Calculated properties

- MgCdHg2Se4 [Cm]: r2SCAN meta-GGA theoretical E_g 0.39 eV